formula & space group & system & method & remark & result \\
\hline
diamond cubic silicon & - & interstitial osmium atom, charge -1, spin 1/2, about D2d symmetry, nucleus: Si with 4 Si at 2.35 to 2.36 Å, 4.49 Å from the atom with the most spin, mean of 8 alike & DD-PBE0 on HSE06 geometries & - & Voronoi spin population of the atom 0.011 electrons \\
monoclinic HfO2 & P21/c & Na on Hf's site, charge -2, spin 1/2, about C1 symmetry, nucleus: Hf with 7 O at 2.05 to 2.23 Å, 3.16 Å from the atom with the most spin & PBEsol on HSE06 geometries & this charge is never the stable one & Voronoi spin population of the atom -0.002 electrons \\
4H-silicon carbide & #186 & titanium substitutional on silicon, 4H polytype, charge -1, spin 1/2, on the quasi-cubic site of Si, about C1 symmetry, nucleus: Si with 4 C at 1.83 to 1.90 Å, 3.13 Å from the atom with the most spin & r2SCAN on HSE06 geometries & not fully relaxed; sensitive to the k-mesh & Voronoi spin population of the atom 0.009 electrons \\
beta-silicon nitride & - & nitrogen vacancy complexed with a magnesium substitutional on silicon, charge 0, spin 1/2, on the N site with 3 Si at a mean 1.73 Å, about Cs symmetry, nucleus: Si with 3 N at 1.69 Å, with the most spin & HSE06 & this charge is never the stable one & Voronoi spin population of the atom 0.264 electrons; s-projected spin magnetization within the atom's PAW sphere 0.017 electrons; integrated p spin density inside the atomic PAW sphere 0.053 electrons; d-orbital spin population in the atom's PAW sphere 0.015 electrons \\
α-quartz silica & #154 & interstitial fluorine atom complexed with an aluminum substitutional on silicon, charge -1, spin 1/2, about C1 symmetry, nucleus: Si with 4 O at 1.63 to 1.70 Å and 1 F at 1.75 Å, 1.7 Å from the atom with the most spin & DD-PBE0 on HSE06 geometries & - & Voronoi spin population of the atom -0.015 electrons \\